Simulation summary

With HSE06, we obtain for Ta3Co2Rh3 in Cmmm a formation enthalpy of -0.30 eV per atom.
Calculations on Ba3Al2WO9 in P-3m1 with r2SCAN yield a formation enthalpy of -3.05 eV per atom.